Calculations on the gas-phase reaction GeH3(OH) → GeH3 + OH with ωB97M-V//PBE0-D3(BJ) (remark: not checked against measurements) yield a BDE at 298 K of 411.1 kJ mol⁻¹, a reaction Gibbs energy, ΔrG, at T = 298 K and p = 1 bar of 369 kJ mol⁻¹, a reaction Gibbs energy, ΔrG, at T = 500 K and p = 1 bar of 340 kJ mol⁻¹ and a reaction Gibbs energy, ΔrG, at T = 700 K and p = 1 bar of 312 kJ mol⁻¹.
With ωB97M-V//PBE0-D3(BJ), we obtain for the gas-phase reaction Se(NEtMe)2 → Se(NEtMe) + NEtMe (remark: not checked against measurements) a BDE at 298 K of 173.3 kJ mol⁻¹, a reaction Gibbs energy, ΔrG, at T = 298 K and p = 1 bar of 111 kJ mol⁻¹, a reaction Gibbs energy, ΔrG, at T = 500 K and p = 1 bar of 68 kJ mol⁻¹ and a reaction Gibbs energy, ΔrG, at T = 700 K and p = 1 bar of 27 kJ mol⁻¹.
Calculations on the gas-phase reaction CdH → Cd + H with CCSD(T)//PBE0-D3(BJ) yield a BDE at 298 K of 67.2 kJ mol⁻¹.
Calculations on the gas-phase reaction SbMe2(vinyl) → SbMe2 + vinyl with r²SCAN-D4//PBE0-D3(BJ) (remark: not checked against measurements) yield a BDE at 298 K of 258.7 kJ mol⁻¹.
Calculations on the gas-phase reaction TeH(OSiMe3) → TeH + OSiMe3 with CCSD(T)//PBE0-D3(BJ) (remark: not checked against measurements; spin-orbit coupling is treated only roughly) yield a BDE at 298 K of 264.0 kJ mol⁻¹.
With ωB97M(2)//PBE0-D3(BJ), we obtain for the gas-phase reaction Ge(OtBu)4 → Ge(OtBu)3 + OtBu (remark: not checked against measurements) a BDE at 298 K of 401.7 kJ mol⁻¹.
With ωB97M(2)//PBE0-D3(BJ), we obtain for the gas-phase reaction GaBr2 → GaBr + Br (remark: not checked against measurements) a BDE at 298 K of 146.0 kJ mol⁻¹.
Calculations on the gas-phase reaction FeCpI(CO)2 → FeI(CO)2 + Cp with PBE0-D3(BJ) (remark: not checked against measurements; a ground state's spin is unsure) yield a BDE at 298 K of 271.5 kJ mol⁻¹ and an entropy of reaction, ΔS_rxn (T = 298 K, P = 1 bar) of 240 J/(mol K).
Calculations on the gas-phase reaction SnF3Cl → SnF3 + Cl with CCSD(T)//PBE0-D3(BJ) yield a BDE at 298 K of 350.0 kJ mol⁻¹.
With ωB97M-V//PBE0-D3(BJ), we obtain for the gas-phase reaction Fe(dmbd)(CO)3 → Fe(CO)3 + dmbd (dmbd: 2,3-dimethylbutadiene) (remark: not checked against measurements; unsure, as CCSD(T) disagrees) a BDE at 298 K of 236.9 kJ mol⁻¹, a reaction Gibbs energy, ΔrG, at T = 298 K and p = 1 bar of 171 kJ mol⁻¹, a reaction Gibbs energy, ΔrG, at T = 500 K and p = 1 bar of 125 kJ mol⁻¹ and a reaction Gibbs energy, ΔrG, at T = 700 K and p = 1 bar of 81 kJ mol⁻¹.
With PBE0-D3(BJ), we obtain for the gas-phase reaction MoCp(allyl)(CO)2 → MoCp(CO)2 + allyl (remark: not checked against measurements; a ground state's spin is unsure) a BDE at 298 K of 329.3 kJ mol⁻¹ and an entropy of reaction, ΔS_rxn (T = 298 K, P = 1 bar) of 204 J/(mol K).
With r²SCAN-D4//PBE0-D3(BJ), we obtain for the gas-phase reaction Se(vinyl)Cl → SeCl + vinyl (remark: not checked against measurements) a BDE at 298 K of 284.8 kJ mol⁻¹.
Calculations on the gas-phase reaction Zr(tBu)(NMe2)3 → Zr(NMe2)3 + tBu with PBE0-D3(BJ) (remark: not checked against measurements) yield a BDE at 298 K of 242.1 kJ mol⁻¹ and an entropy of reaction, ΔS_rxn (T = 298 K, P = 1 bar) of 203 J/(mol K).
Calculations on the gas-phase reaction GaMe2(OCH2CF3) → GaMe2 + OCH2CF3 with PBE0-D3(BJ) (remark: not checked against measurements) yield a BDE at 298 K of 399.3 kJ mol⁻¹ and an entropy of reaction, ΔS_rxn (T = 298 K, P = 1 bar) of 184 J/(mol K).
With r²SCAN-D4//PBE0-D3(BJ), we obtain for the gas-phase reaction BF2(OH) → BF2 + OH (remark: not checked against measurements) a BDE at 298 K of 604.8 kJ mol⁻¹.
With ωB97M-V//PBE0-D3(BJ), we obtain for the gas-phase reaction GaH2(NEt2) → GaH(NEt2) + H (remark: not checked against measurements) a BDE at 298 K of 342.7 kJ mol⁻¹, a reaction Gibbs energy, ΔrG, at T = 298 K and p = 1 bar of 306 kJ mol⁻¹, a reaction Gibbs energy, ΔrG, at T = 500 K and p = 1 bar of 281 kJ mol⁻¹ and a reaction Gibbs energy, ΔrG, at T = 700 K and p = 1 bar of 255 kJ mol⁻¹.
Calculations on the gas-phase reaction LaCl3(py) → LaCl3 + pyridine (py: pyridine) with ωB97M-V//PBE0-D3(BJ) (remark: not checked against measurements) yield a BDE at 298 K of 130.2 kJ mol⁻¹, a reaction Gibbs energy, ΔrG, at T = 298 K and p = 1 bar of 85 kJ mol⁻¹, a reaction Gibbs energy, ΔrG, at T = 500 K and p = 1 bar of 50 kJ mol⁻¹ and a reaction Gibbs energy, ΔrG, at T = 700 K and p = 1 bar of 16 kJ mol⁻¹.
Calculations on the gas-phase reaction Nb(NtBu)F3 → Nb(NtBu)F2 + F with ωB97M-V//PBE0-D3(BJ) (remark: not checked against measurements) yield a BDE at 298 K of 596.7 kJ mol⁻¹, a reaction Gibbs energy, ΔrG, at T = 298 K and p = 1 bar of 550 kJ mol⁻¹, a reaction Gibbs energy, ΔrG, at T = 500 K and p = 1 bar of 519 kJ mol⁻¹ and a reaction Gibbs energy, ΔrG, at T = 700 K and p = 1 bar of 488 kJ mol⁻¹.
Calculations on the gas-phase reaction Mn(CF3)(CO)5 → Mn(CO)5 + CF3 with CCSD(T)//PBE0-D3(BJ) (remark: a large T1 diagnostic) yield a BDE at 298 K of 258.1 kJ mol⁻¹.
Calculations on the gas-phase reaction Zn(SiH3)Cl → ZnCl + SiH3 with CCSD(T)//PBE0-D3(BJ) yield a BDE at 298 K of 305.9 kJ mol⁻¹.
With PBE0-D3(BJ), we obtain for the gas-phase reaction NiCl2(PH3) → NiCl2 + PH3 (remark: this method missed its lab check; a ground state's spin is unsure) a BDE at 298 K of 84.3 kJ mol⁻¹ and an entropy of reaction, ΔS_rxn (T = 298 K, P = 1 bar) of 110 J/(mol K).
With ωB97M-V//PBE0-D3(BJ), we obtain for the gas-phase reaction La(SiH3)Cl2 → LaCl2 + SiH3 (remark: not checked against measurements) a BDE at 298 K of 240.5 kJ mol⁻¹, a reaction Gibbs energy, ΔrG, at T = 298 K and p = 1 bar of 200 kJ mol⁻¹, a reaction Gibbs energy, ΔrG, at T = 500 K and p = 1 bar of 171 kJ mol⁻¹ and a reaction Gibbs energy, ΔrG, at T = 700 K and p = 1 bar of 142 kJ mol⁻¹.
With CCSD(T)//PBE0-D3(BJ), we obtain for the gas-phase reaction AsF2 → AsF + F a BDE at 298 K of 434.1 kJ mol⁻¹.
With PBE0-D3(BJ), we obtain for the gas-phase reaction GeCpCl3 → GeCpCl2 + Cl a BDE at 298 K of 375.4 kJ mol⁻¹ and an entropy of reaction, ΔS_rxn (T = 298 K, P = 1 bar) of 149 J/(mol K).